DFT results

NaCl-type indium(II) selenide by OFR2 -> density of states within about 0.4 eV of the Fermi level 0.443 states/eV per atom